Calculated properties

crystal & symmetry & theory & result \\
\hline
FeV₄O₁₂ & #1 & r2SCAN+U & number of 3d electrons per iron atom in filled states 5.5; barycentre of the filled part of the Fe 3d band referenced to the valence band edge E_v -5.59 eV; number of 3d electrons per vanadium atom in filled states 2.9; barycentre of the filled part of the V 3d band referenced to the valence band edge E_v -3.19 eV; number of 2p electrons per oxygen atom in filled states 4.7; barycentre of the filled part of the O 2p band referenced to the valence band edge E_v -2.26 eV \\
TaWMo₆ & #123 & r2SCAN & number of 5d electrons per tantalum atom in filled states 3.9; occupied Ta 5d band center relative to the Fermi level -2.61 eV; number of 5d electrons per tungsten atom in filled states 4.8; occupied W 5d band center relative to the Fermi level -2.92 eV; number of 4d electrons per molybdenum atom in filled states 5.2; occupied Mo 4d band center relative to the Fermi level -2.79 eV \\
Co₃Ni & #194 & r2SCAN & number of 3d electrons per cobalt atom in filled states 7.8; occupied Co 3d band center relative to the Fermi level -2.77 eV; number of 3d electrons per nickel atom in filled states 8.8; occupied Ni 3d band center relative to the Fermi level -2.25 eV \\
Y₃IrO₇ & #63 & r2SCAN & number of 4d electrons per yttrium atom in filled states 1.1; barycentre of the filled part of the Y 4d band referenced to the valence band edge E_v -3.37 eV; number of 5d electrons per iridium atom in filled states 6.3; barycentre of the filled part of the Ir 5d band referenced to the valence band edge E_v -4.26 eV; number of 2p electrons per oxygen atom in filled states 4.9; barycentre of the filled part of the O 2p band referenced to the valence band edge E_v -3.09 eV \\
Tl₃NpI₈ & #21 & r2SCAN+U & number of 5p electrons per iodine atom in filled states 5.2; occupied I 5p band center relative to the Fermi level -1.69 eV \\
C₁₅H₉BrCl₂O & #4 & r2SCAN+rVV10 & number of 4p electrons per bromine atom in filled states 5.0; barycentre of the filled part of the Br 4p band referenced to the valence band edge E_v -2.31 eV; number of 3p electrons per chlorine atom in filled states 5.1; barycentre of the filled part of the Cl 3p band referenced to the valence band edge E_v -3.27 eV \\
Cs5AsS4Br2 & Amm2 & r2SCAN+rVV10 & number of 5p electrons per cesium atom in filled states 6.0; barycentre of the filled part of the Cs 5p band referenced to the valence band edge E_v -7.71 eV; number of 4s electrons per arsenic atom in filled states 1.4; barycentre of the filled part of the As 4s band referenced to the valence band edge E_v -12.47 eV; number of 4p electrons per arsenic atom in filled states 2.7; number of 3p electrons per sulfur atom in filled states 4.9 \\
GdTiSbO₆ & #149 & r2SCAN & number of 5d electrons per gadolinium atom in filled states 1.0; barycentre of the filled part of the Gd 5d band referenced to the valence band edge E_v -2.52 eV; number of 4f electrons per gadolinium atom in filled states 7.1; barycentre of the filled part of the Gd 4f band referenced to the valence band edge E_v -2.22 eV; number of 3d electrons per titanium atom in filled states 1.9; barycentre of the filled part of the Ti 3d band referenced to the valence band edge E_v -2.76 eV \\
C₁₅H₁₂N₂O₂ & #4 & r2SCAN+rVV10 & number of 2p electrons per carbon atom in filled states 2.8; barycentre of the filled part of the C 2p band referenced to the valence band edge E_v -5.21 eV; number of 1s electrons per hydrogen atom in filled states 0.7; barycentre of the filled part of the H 1s band referenced to the valence band edge E_v -6.06 eV; number of 2p electrons per oxygen atom in filled states 4.4; barycentre of the filled part of the O 2p band referenced to the valence band edge E_v -4.18 eV \\
CsRbSnS3 & C2/m & r2SCAN+rVV10 & number of 5p electrons per tin atom in filled states 2.0; number of 3p electrons per sulfur atom in filled states 4.9; barycentre of the filled part of the S 3p band referenced to the valence band edge E_v -1.15 eV \\
SrAlSn₃ & #107 & r2SCAN & number of 3p electrons per aluminum atom in filled states 2.3; occupied Al 3p band center relative to the Fermi level -3.74 eV; number of 5s electrons per tin atom in filled states 1.5; occupied Sn 5s band center relative to the Fermi level -7.32 eV; number of 5p electrons per tin atom in filled states 2.8; occupied Sn 5p band center relative to the Fermi level -2.94 eV \\
BaZnGa₂Si & #44 & r2SCAN & number of 4p electrons per gallium atom in filled states 2.6; occupied Ga 4p band center relative to the Fermi level -3.35 eV; number of 3p electrons per silicon atom in filled states 3.4; occupied Si 3p band center relative to the Fermi level -3.02 eV \\
Ac₃Al₅SnO₁₄ & #150 & r2SCAN & number of 3p electrons per aluminum atom in filled states 0.7; barycentre of the filled part of the Al 3p band referenced to the valence band edge E_v -2.93 eV; number of 6d electrons per actinium atom in filled states 1.0; barycentre of the filled part of the Ac 6d band referenced to the valence band edge E_v -2.25 eV; number of 5f electrons per actinium atom in filled states 0.4; barycentre of the filled part of the Ac 5f band referenced to the valence band edge E_v -1.89 eV \\
Ti₆CON & #102 & r2SCAN & number of 2p electrons per nitrogen atom in filled states 4.1; occupied N 2p band center relative to the Fermi level -5.46 eV \\
Ce₂MnO₂Te₂ & #12 & r2SCAN & number of 5d electrons per cerium atom in filled states 1.5; barycentre of the filled part of the Ce 5d band referenced to the valence band edge E_v -4.36 eV; number of 4f electrons per cerium atom in filled states 1.2; barycentre of the filled part of the Ce 4f band referenced to the valence band edge E_v -0.38 eV; number of 3d electrons per manganese atom in filled states 5.3; barycentre of the filled part of the Mn 3d band referenced to the valence band edge E_v -3.63 eV \\
Sr₆IrN & #12 & r2SCAN+rVV10 & number of 5d electrons per iridium atom in filled states 9.0; occupied Ir 5d band center relative to the Fermi level -1.68 eV; number of 2p electrons per nitrogen atom in filled states 4.9; occupied N 2p band center relative to the Fermi level -1.98 eV \\